* a 6-atom Ag cluster on bare GaN(10-10), unreacted with the surface: rev-vdW-DF2 (remark: the same calculation in r2SCAN+rVV10 missed its lab check; a larger cell may hold a lower, longer shape) energy of the heaped or upright form less the flat-lying form -0.10 eV
* a 4-atom Ta cluster on W(110), unreacted with the surface: DFT (PBEsol) (remark: the same calculation in r2SCAN+rVV10 missed its lab check) energy of the heaped or upright form less the flat-lying form 2.92 eV